## amorphous InGaZnO4 of low density (5.53 g/cm³), Ga atom (bonded to 4 O and 1 H; to 4 O without the defect; 1.96 Å from the defect) at interstitial H (charge -1; as H on metal; nearest metals Zn at 1.6 Å, Ga at 2.0 Å, Zn at 3.0 Å, Zn at 3.1 Å and In at 3.2 Å)
DFT (r2SCAN) results
remark: such values missed their lab check; a learned potential made the glass; usually not the lowest form at this charge
gallium-71 quadrupolar coupling C_Q: -23.2 MHz
asymmetry parameter η of the electric field gradient tensor: 0.46